Calculations on rocksalt scandium monoselenide (Fm-3m, No. 225) with r²SCAN yield a relative spread of the superconducting gap over the Fermi surface (r2SCAN, with any SOC correction) of 62 %, a clean-limit λ<sub>L</sub> (r2SCAN, SOC-corrected where applicable) of 51 nm, a clean-limit coherence length (r2SCAN, with any SOC correction) of 31 nm, a logarithmic average phonon frequency ω<sub>log</sub> in r2SCAN, including any spin-orbit correction of 8.0 meV and a J<sub>d</sub> (clean limit) of 123 MA/cm². With r²SCAN, we obtain for hexagonal ZnNi<sub>3</sub>N (P6<sub>3</sub>/mmc, No. 194) a relative spread of the superconducting gap over the Fermi surface (r2SCAN, with any SOC correction) of 45 %, a clean-limit λ<sub>L</sub> (r2SCAN, SOC-corrected where applicable) of 137 nm, a clean-limit coherence length (r2SCAN, with any SOC correction) of 5 nm, a product λ⟨ω²⟩ of EPC constant and mean square phonon frequency in r2SCAN, with any SOC correction of 545 meV² and a logarithmic average phonon frequency ω<sub>log</sub> in r2SCAN, including any spin-orbit correction of 10.1 meV. With r²SCAN, we obtain for YC (C2/m) a relative spread of the superconducting gap over the Fermi surface (r2SCAN, with any SOC correction) of 105 %, a clean-limit λ<sub>L</sub> (r2SCAN, SOC-corrected where applicable) of 81 nm, a clean-limit coherence length (r2SCAN, with any SOC correction) of 106 nm, a product λ⟨ω²⟩ of EPC constant and mean square phonon frequency in r2SCAN, with any SOC correction of 754 meV² and a logarithmic average phonon frequency ω<sub>log</sub> in r2SCAN, including any spin-orbit correction of 21.0 meV. With r²SCAN, we obtain for Pd4Cu2AgH3 (I4mm) a relative spread of the superconducting gap over the Fermi surface (r2SCAN, with any SOC correction) of 174 %, a clean-limit λ<sub>L</sub> (r2SCAN, SOC-corrected where applicable) of 46 nm, a clean-limit coherence length (r2SCAN, with any SOC correction) of 130 nm, a product λ⟨ω²⟩ of EPC constant and mean square phonon frequency in r2SCAN, with any SOC correction of 961 meV² and an ω<sub>ln</sub> of 25.0 meV. With r²SCAN, we obtain for cubic Al<sub>2</sub>Y<sub>6</sub>N (Fm-3m, No. 225) a relative spread of the superconducting gap over the Fermi surface (r2SCAN, with any SOC correction) of 77 %, a clean-limit λ<sub>L</sub> (r2SCAN, SOC-corrected where applicable) of 96 nm, a clean-limit coherence length (r2SCAN, with any SOC correction) of 49 nm, a product λ⟨ω²⟩ of EPC constant and mean square phonon frequency in r2SCAN, with any SOC correction of 409 meV² and a logarithmic average phonon frequency ω<sub>log</sub> in r2SCAN, including any spin-orbit correction of 17.1 meV. Calculations on rhombohedral Ti<sub>4</sub>ScN<sub>5</sub> (R-3m, No. 166) with r²SCAN yield a relative spread of the superconducting gap over the Fermi surface (r2SCAN, with any SOC correction) of 36 %, a clean-limit λ<sub>L</sub> (r2SCAN, SOC-corrected where applicable) of 46 nm, a clean-limit coherence length (r2SCAN, with any SOC correction) of 53 nm, a product λ⟨ω²⟩ of EPC constant and mean square phonon frequency in r2SCAN, with any SOC correction of 1196 meV² and a logarithmic average phonon frequency ω<sub>log</sub> in r2SCAN, including any spin-orbit correction of 34.2 meV.